Compound & Symmetry & System & Method & Remark & Calculated band-gap energy [eV] & expt. \\
\hline
C₂₄H₁₅F₆O₈PSe₈ & P-1, triclinic & - & ωB97X & doubtful & 3.2 & - \\
Cs4RbCuSb2 & R-3m & - & PBEsol+D3 & - & 0.5 & - \\
CoRh₂Ru₂ & R3m, rhombohedral & - & r2SCAN & - & 0.0 & - \\
ordered Sc₀.₂₅Al₀.₇₅N & R3m, rhombohedral & on the lattice of GaAl3N4 & HSE06 & - & 4.4 & - \\
Al₅GaP₅As & P3m1, trigonal & -1.2% biaxial strain in the (0001) plane & r2SCAN & - & 1.4 & - \\
SnZrBa₂S₆ & Pmn2₁, orthorhombic & - & M05-2X & - & 4.7 & - \\
SrCaY4O8 & Amm2 & -2.4% biaxial strain in the (001) plane & HSE06 & - & 4.5 & - \\
N₃Cl & Cmc2₁, orthorhombic & at 4 GPa & SOGGA11-X & - & 5.6 & - \\
Cd3SnTe4 & Pm-3m & +2.25% shear strain between [110] and [001] & PBEsol & - & 0.0 & - \\
ordered BaSrSn₀.₅Ge₀.₅S₄ & Pm, monoclinic & - & HSE06 & - & 3.5 & - \\
MnV₅Si₂ & P-4m2, tetragonal & +1.5% uniaxial strain along [001], other dimensions held & mBEEF & - & 0.0 & - \\
Ga₆Sr₄O₁₂S & I-43m, cubic & on the lattice of Sr4Al6O12S & LDA & - & 2.7 & - \\
HfAuGeSi & P4/nmm & on the lattice of HfCuGeSi & OFR2 & - & 0.0 & - \\
TaSiGe & P3₁12, trigonal & -2.4% uniaxial strain along [0001] & r2SCAN & - & 0.0 & unstrained TaSiGe (phase not stated): band gap 0 eV (metallic, no gap) \\
MnMoO4 & C2/c & on the lattice of CuMoO4 & r²SCAN+rVV10 & - & 0.6 & - \\
C₂ClNO & P-1, triclinic & at 0.5 GPa & HSE06+D3 & - & 5.0 & - \\